Calculated properties

* NiRhCuAl(110) surface (space group Pmm2, no. 25), film thickness 4.3 Å: PBEsol average nearest-neighbor distance 2.498 Å, film thickness t from the outermost nuclear positions 2.421 Å, shortest nearest-neighbor distance 2.450 Å
* ordered InTe₀.₅Se₀.₅ (space group P3m1, no. 156), nanosheet, thickness 1 layer: HSE06@PBE (remark: doubtful) ionization potential (IP) 6.01 eV
* Al₃As₂Sb(112̄0) surface (space group P3m1, no. 156), film thickness 6.3 Å: PET-OMat-S (machine-learned potential) surface energy per unit area 0.62 J m⁻²
* ordered In₀.₅Ga₀.₅Se (space group R3m, no. 160), nanosheet, thickness 1 layer: PBE+D3(BJ) cleavage energy Ecl 0.30 J m⁻²
* NiZnAl2 (space group P21/m), (100) surface, 6.2 Å film: PBE average nearest-neighbor distance 2.512 Å, film thickness t from the outermost nuclear positions 4.965 Å, shortest nearest-neighbor distance 2.446 Å
* gamma-iron orthosilicate, B substituting for Si, 1 out of 4: LDA ΔE_sub 1.44 eV
* yttrium tantalate (YTaO₄) (space group P2₁, no. 4), (100) face, film thickness 15.3 Å: PBEsol E_vac − E_CBM 3.98 eV
* spinel zinc indate (space group Fd3̄m, no. 227), neutral In vacancy, 28-site supercell, all Δμ = 0 relative to the elemental phases: PBE formation energy 7.66 eV
* ordered ZnS₀.₇₅Se₀.₂₅(010) surface (space group Cm, no. 8), film thickness 5.9 Å: r2SCAN+rVV10 computed lowest direct bandgap 2.725 eV
* HfTi₂Fe (space group P4/mmm, no. 123): PET-OMat-S (machine-learned potential) elastic tensor component C44 39.79 GPa, Voigt-Reuss-Hill Poisson ratio ν_VRH 0.332, longitudinal sound velocity vl (polycrystalline) 4.656 km s⁻¹, vt (polycrystal) 2.334 km s⁻¹, Debye temperature derived from elastic moduli 308.2 K
* ZrMoN₂ (space group P6̄m2, no. 187): PBE unit cell dimension a 3.006 Å, c lattice constant 5.640 Å, ρ 8.095 g/cc, average nearest-neighbor distance 2.199 Å, shortest nearest-neighbor distance 2.160 Å
* Sc₂TiSiO₇(010) surface (space group Cm, no. 8), film thickness 12.9 Å: LDA average nearest-neighbor distance 1.761 Å, film thickness t from the outermost nuclear positions 11.88 Å, shortest nearest-neighbor distance 1.611 Å
* GeSiC (space group C2/m, no. 12): PBE DOS near EF (about ±0.4 eV) 0.082 states/eV per atom
* Mg₃ZnSn₂Si₂N₈ (space group C2, no. 5): HSE06@PBE computed VBM–CBM gap 3.03 eV
* Ta₃CN₂(010) surface (space group Ama2, no. 40), film thickness 4.5 Å: PBEsol computed VBM–CBM gap 0.00 eV
* Ti₂AgCu(110) surface (space group P4mm, no. 99), film thickness 4.5 Å: PBE DOS near EF (about ±0.2 eV) 1.310 states/eV per atom